{"formula": "clean Si(111)-(2×2) with adatoms", "case": "reaction SiH2I2(g) → SiH2I* + I* (dissociative adsorption; SiH2I goes to the Si rest atom and I to the Si adatom) at an adatom and the nearest rest atom (bare Si and bare Si), 1.54 nm² supercell", "xc": "transition-state theory on r2SCAN+rVV10", "remark": "this method missed its lab check on barriers", "log10 of the rate of crossing the barrier in s⁻¹ (from the gas at 1 Torr, per free site, 400 °C)": 2.3, "log10 of the rate of crossing the barrier in s⁻¹ (from the gas at 1 Torr, per free site, 600 °C)": 1.9, "log10 of the rate of crossing the barrier in s⁻¹ (from the gas at 1 Torr, per free site, 800 °C)": 1.7, "log10 of the rate of crossing the barrier in s⁻¹ (from the gas at 1 Torr, per free site, 1000 °C)": 1.6, "log10 of the rate constant of crossing the barrier in s⁻¹ (from the adsorbed state, 400 °C)": 10.3, "log10 of the rate constant of crossing the barrier in s⁻¹ (from the adsorbed state, 600 °C)": 10.7}
{"formula": "α-cristobalite SiO2(101) with 4.9 single silanols per nm²", "case": "reaction O-H* + Ge2H6 → O-GeH3* + GeH4 (first ligand exchange; GeH3 = germyl), 1.63 nm² cell", "xc": "transition-state theory on HSE06-D3(BJ)//r2SCAN+rVV10 with a CCSD(T) cluster correction", "remark": "r2SCAN+rVV10 missed its lab check on barriers", "log10 of the rate of crossing the barrier in s⁻¹ (from the gas at 1 Torr, per free site, 100 °C)": -22.5, "log10 of the rate of crossing the barrier in s⁻¹ (from the gas at 1 Torr, per free site, 200 °C)": -17.6, "log10 of the rate of crossing the barrier in s⁻¹ (from the gas at 1 Torr, per free site, 300 °C)": -14.3, "log10 of the rate of crossing the barrier in s⁻¹ (from the gas at 1 Torr, per free site, 400 °C)": -12.0, "log10 of the rate constant of crossing the barrier in s⁻¹ (from the adsorbed state, 100 °C)": -16.7, "log10 of the rate constant of crossing the barrier in s⁻¹ (from the adsorbed state, 200 °C)": -10.8}